First-principles data

When C on O's site in rutile GeO2 (P42/mnm) (charge -1, 1 unpaired electron) is calculated with DFT-r2SCAN, the d_C–Ge (3 nearest Ge) is 1.89 Å and the force constant k of the C–Ge stretch (3 nearest Ge atoms) is 17.6 eV/Å².